crystal  symmetry  case  theory  result
In (001) surface  Im-3m, no. 229  11.5-Å-thick slab  SCAN  DOS within ~0.2 eV of E_F 0.511 states/eV per atom
CGe2Si3  Cm, no. 8  substitutional P impurity at the C site (PC) (site 1 of 2), substitution level 1/6  DFT-PBEsol  a-axis lattice constant 12.13 Å; lattice parameter b 3.714 Å; unit cell dimension c 10.31 Å; average distance from the dopant site to its 4 nearest neighbors 2.373 Å; per-atom volume change ΔV/V_0 3.265 %